DFT results

r²SCAN run on amorphous-phase InGaZnO4, Ga atom (bonded to 4 O; 3.63 Å from the defect) at interstitial H (charge -1; as H on metal; nearest metals Zn at 1.7 Å, Ga at 1.7 Å, Ga at 3.1 Å, In at 3.4 Å and In at 3.4 Å) (remark: not checked against measurements; a learned potential made the glass; usually not the lowest form at this charge; includes a lasting rearrangement of the glass; without the cell's charged background, about 0.2 eV higher per unit of positive charge; with the core hole its sign may differ) finished: Ga 1s binding energy shift in the initial-state approximation, relative to the Ga mean in the pristine film = 0.22 eV, Ga 1s binding energy shift in the initial-state approximation, relative to the same atom without the defect = 0.02 eV